DFT results

AgCdCuS$_4$Si [I-4]; DFT-HSE06; Debye temperature Θ$_D$ from the average sound velocity 286.2 K
AlAuNi$_2$ [P4/mmm]; DFT-HSE06; Debye temperature Θ$_D$ from the average sound velocity 402.4 K
BeCdSeTe [I212121]; DFT-PBEsol; Debye temperature Θ$_D$ from the average sound velocity 246.6 K
CoIr$_2$Ta [I-4m2]; DFT-PBEsol; Debye temperature Θ$_D$ from the average sound velocity 406.9 K
Ta5Al [Cmmm]; DFT-HSE06; Debye temperature Θ$_D$ from the average sound velocity 260.4 K
Al$_4$GaN$_5$ [R-3m]; DFT-HSE06; Debye temperature Θ$_D$ from the average sound velocity 1082 K
AsAuSr$_2$ [R-3m]; PET-MAD-S 1.6 (machine-learned potential); Debye temperature Θ$_D$ from the average sound velocity 186.5 K
Ba$_2$Mn$_2$O$_8$Sr [R-3m]; DFT-PBEsol; Debye temperature Θ$_D$ from the average sound velocity 341.2 K
Cu$_3$Nb [P4/mmm]; DFT-PBEsol; Debye temperature Θ$_D$ from the average sound velocity 373.8 K
MgLa2HfO6 [R3]; DFT-PBEsol; Debye temperature Θ$_D$ from the average sound velocity 396.3 K
MoN$_6$Ta$_5$ [Imm2]; DFT-PBEsol; Debye temperature Θ$_D$ from the average sound velocity 536.4 K
AlLaPdZn$_2$ [Imm2]; DFT-HSE06; Debye temperature Θ$_D$ from the average sound velocity 238.7 K